DFT results

formula	system	theory	remark	shortest bond length Ga-O [Å]	longest bond length Ga-O [Å]	bond length Ga-Cl (to the adsorbate) [Å]
amorphous InGaZnO4 surface at a coverage of 6.9 OH per nm²	surface Ga atom (bonded to 4 O, and to Cl of the adsorbate; 1.0 Å below the adsorbate-free surface's top heavy atom) beside the adsorbed product of the step O-H* + TiCl4 → O-TiCl3* + HCl, surface coverage 0.86 nm⁻²	r2SCAN+rVV10	one small patch, and a learned potential made the glass; the surface is metastable, as it has a lower form; the product may have lower forms	1.86	1.94	2.40